DFT results

Formula & Space group & Functional & Magnetization M [μB/atom] \\
\hline
lanthanum zirconium nitride (LaZr3N4) & Pm-3m, No. 221 & DFT-r2SCAN & 0.00 \\
La-Sn-Bi compound La2SnBi & Cmcm, No. 63 & r2SCAN+rVV10 & 0.00 \\
niobium vanadium oxide (Nb5VO15) & Cc, No. 9 & DFT-r2SCAN & 0.00 \\
nickel gallium oxide (Ni6Ga2O9) & P-31m, No. 162 & DFT-HSE06 & 0.00 \\
lithium barium ruthenium silicide (Li2BaRuSi) & P4/nmm, No. 129 & DFT-r2SCAN & 0.00 \\
V-Cu-Al compound V6Cu7Al & C2/m, No. 12 & DFT-r2SCAN & 0.00 \\
Ti-Ni-Pd compound Ti4Ni3Pd9 & P-6m2, No. 187 & DFT-r2SCAN & 0.00 \\
Ba35GdGe15SiO4 & Pm, No. 6 & DFT-r2SCAN & 0.00 \\